DFT results

formula	symmetry	system	functional	remark	result
orthorhombic Pd5 Pt1 Ta4	Cmmm	-	HSE06	-	lowest q = 0 optical phonon frequency ν_opt (minus sign if imaginary) 78.45 1/cm
tetragonal F6 Li2 Na1 Zn1	I4/m	-	PBEsol	-	lowest q = 0 optical phonon frequency ν_opt (minus sign if imaginary) -208.9 1/cm
2H-Ge	-	ε_biax = +1.2% in the (11-20) plane	Tersoff (force field)	-	lowest q = 0 optical phonon frequency ν_opt (minus sign if imaginary) 110.9 1/cm
beta-WO3	Pbcn	+1% [100] uniaxial strain	CHGNet 0.3.0 (machine-learned potential)	-	lowest q = 0 optical phonon frequency ν_opt (minus sign if imaginary) 23.57 1/cm
tetragonal O4 Si1 Ti1	I-4m2	-	r2SCAN+D3(BJ)-ATM	-	lowest q = 0 optical phonon frequency ν_opt (minus sign if imaginary) 257.2 1/cm; average electronic part of the relative permittivity 4.585; long-wavelength index of refraction (isotropic average) 2.141; double refraction (ne − no) 0.068
tetragonal In6 Ir1	P4/mmm	ε_biax = -1.5% in the (110) plane	r²SCAN	-	lowest q = 0 optical phonon frequency ν_opt (minus sign if imaginary) 20.35 1/cm
B20 CoSi	P213	+1.5% uniaxial strain along [111]	vdW-DF2	-	lowest q = 0 optical phonon frequency ν_opt (minus sign if imaginary) 139.3 1/cm
orthorhombic ordered Sn0.5Si0.125Ge0.375	Pmm2	shear strain of +6.75% between the [001] and [100] directions	r²SCAN	-	lowest q = 0 optical phonon frequency ν_opt (minus sign if imaginary) 34.74 1/cm
cubic Al3 W1	Pm-3m	-	r²SCAN	-	lowest q = 0 optical phonon frequency ν_opt (minus sign if imaginary) 197.9 1/cm
alpha-N	Pa-3	at 3 GPa	r2SCAN+D3(BJ)	doubtful: the result may have an error that comes from the set-up or the analysis	lowest q = 0 optical phonon frequency ν_opt (minus sign if imaginary) 51.80 1/cm
TaW2S2Se4	P3m1	-	r2SCAN+rVV10	-	lowest q = 0 optical phonon frequency ν_opt (minus sign if imaginary) 16.40 1/cm
monoclinic Cd4 Mg1 Se5 Te1 Zn1	Cm	-	HSE06	-	lowest q = 0 optical phonon frequency ν_opt (minus sign if imaginary) 37.03 1/cm
2-MnP4	-	ε_biax = -2% in the (010) plane	r²SCAN	-	lowest q = 0 optical phonon frequency ν_opt (minus sign if imaginary) 172.4 1/cm
monoclinic Ag2 Bi2 Na3 Rb1	Pm	-	HSE06	-	lowest q = 0 optical phonon frequency ν_opt (minus sign if imaginary) 44.42 1/cm
cubic K2 O6 Te1 Zr1	Fm-3m	-	LDA+U	-	lowest q = 0 optical phonon frequency ν_opt (minus sign if imaginary) 120.3 1/cm; average electronic part of the relative permittivity 4.273; long-wavelength index of refraction (isotropic average) 2.067; double refraction (ne − no) 0.000
infinite-layer LaNiO2	-	(100) in-plane biaxial strain of -3%, no out-of-plane cell relaxation	HSE06	doubtful	lowest q = 0 optical phonon frequency ν_opt (minus sign if imaginary) -94.82 1/cm